We ran r²SCAN on argon trapped by the aluminum vacancy in NiAl (nickel monoaluminide) (Pm3̄m, #221) (Ar with 8 Ni and 6 Al neighbors) and found that its shortest argon-nickel distance is 2.64 Å, its shortest argon-aluminum distance is 2.93 Å and its distance from Ar to the nearest ideal Al lattice site (vacant) is 0.00 Å.